Calculated properties

(11-20) NbRuGe surface in P-6m2, 10.6 Å film by HSE12 (remark: doubtful: it includes the strain energy of another functional's geometry) => surface energy 2.65 J/m2
(0001) TiAu3Zn3 surface in R-3, 12.0 Å film by DFT-r2SCAN (remark: doubtful) => surface energy 1.24 J/m2